{"formula": "amorphous InGaZnO4 of low density (4.75 g/cm³)", "case": "Ga atom (bonded to 4 O; 3.18 Å from the defect) at an O vacancy holding two H (charge +2; as one H on metal and a hydroxyl; the missing O was bonded to 2 In, 1 Ga and 1 Zn; nearest metals Ga at 1.9 Å, In at 2.2 Å, In at 2.6 Å, Zn at 2.6 Å and Zn at 3.5 Å)", "xc": "r²SCAN", "remark": "not checked against measurements; a learned potential made the glass; without the cell's charged background, about 0.2 eV higher per unit of positive charge; with the core hole its sign may differ", "initial-state contribution to the Ga 1s binding energy shift from the average over Ga atoms in the defect-free film [eV]": 0.33, "ΔE_B(Ga 1s, initial state) with respect to the same site in the defect-free cell [eV]": 0.09}